First-principles data

* triclinic LiCo5Mn6Si12N24 (P1): r2SCAN meta-GGA formation energy -0.9 eV/atom
* triclinic Cu3ZnO4 (P-1): r2SCAN meta-GGA formation energy -0.9 eV/atom
* orthorhombic La2Yb2Te5 (Pmc21): r2SCAN+rVV10 formation energy -1.9 eV/atom
* rhombohedral CaCdAlAsS2 (R3m): r2SCAN+rVV10 formation energy -1.3 eV/atom
* monoclinic Fe2Nb4O13 (C2/m): r2SCAN+U+rVV10 formation energy -2.6 eV/atom
* AlTiTaN4 (Cmc21): r2SCAN meta-GGA formation energy -1.4 eV/atom
* trigonal NiAlGe2 (P-3m1): r2SCAN meta-GGA formation energy -0.3 eV/atom
* Zn4Te3Se (I-42m): r2SCAN meta-GGA formation energy -0.6 eV/atom